Simulation summary

1. amorphous-phase AlOF, ligand transfer F* + Si(CH3)4 → CH3* + SiF(CH3)3, which hands CH3 to a top Al atom (originally bonded to 4 F and 2 O), surface area of 1.39 nm² per cell: r2SCAN+rVV10 (remark: one site of one small amorphous model; the ligand ends on another atom; the starting site has a lower form) length of the new C-Al bond in the product 2.87 Å